Calculated properties

a missing oxygen atom with 2 added fluorine atoms near the Ge(001)/HfO₂ interface (depth 0.4 Å into a-HfO₂ above interface 1, the upper Ge(001) face) was studied in HISS (remark: one site in one model; a metastable level in HSE06; includes a wider rearrangement of the stack; the same calculation in HSE06 missed its lab check), where its energy of the -1/-2 charge transition level above the valence-band maximum of germanium equals 0.90 eV.